compound & space group & method & remark & electron effective mass m* [m0] \\
\hline
Rb2LiCrI6 & P-3m1 & WC & doubtful & 0.99 \\